DFT results

PBEsol gives rhombohedral Al3In2N7Sc2 (space group R3m, rhombohedral) ((0001) in-plane biaxial strain of +3%) a unit cell dimension a of 3.171 angstrom, a c of 52.38 angstrom, a density of 5.446 g/cm³, a nearest-neighbor distance averaged over all atoms of 2.186 angstrom, a shortest Al–neighbor distance in the first coordination shell of 2.129 angstrom and a maximum first-shell Al–neighbour separation r_max of 2.164 angstrom.
r2SCAN+D3(BJ) gives rhombohedral BiSb3Se3Te3 (space group R3m, rhombohedral) a unit cell dimension a of 4.178 angstrom, a c of 60.14 angstrom, a density of 6.543 g/cm³, a nearest-neighbor distance averaged over all atoms of 2.958 angstrom, a shortest Bi–neighbor distance in the first coordination shell of 3.022 angstrom and a maximum first-shell Bi–neighbour separation r_max of 3.079 angstrom.
r2SCAN+D3(BJ) gives monoclinic BiSb3SeTe5 (space group Cm, monoclinic) ((001) in-plane biaxial strain of -3%) a unit cell dimension a of 7.164 angstrom, a b of 4.137 angstrom, a c of 21.29 angstrom, a density of 6.841 g/cm³, a nearest-neighbor distance averaged over all atoms of 2.993 angstrom and a shortest Te–neighbor distance in the first coordination shell of 2.961 angstrom.
PBEsol predicts that tetragonal O8TiZr3 (space group P-4m2, tetragonal) (pressurized to 2.5 GPa) has a unit cell dimension a of 3.520 angstrom, a c of 10.24 angstrom, a density of 5.881 g/cm³, a nearest-neighbor distance averaged over all atoms of 2.025 angstrom, a shortest Ti–neighbor distance in the first coordination shell of 1.980 angstrom and a maximum first-shell Ti–neighbour separation r_max of 1.980 angstrom.